According to r2SCAN, Ir at infinite dilution in antiperovskite Mn₃NSn (space group Pm-3m, no. 221) (remark: it replaces Sn; with a chemical potential of -0.14 eV for the replaced atom) has a dissolution energy from the elemental solute of -0.09 eV.
At the r2SCAN level, Mn at infinite dilution in intermetallic NiPtZn₃Sn₂ (space group P6₃/mmc, no. 194) (remark: it replaces Zn; with a chemical potential of -0.17 eV for the replaced atom) shows a dissolution energy from the elemental solute of -0.19 eV.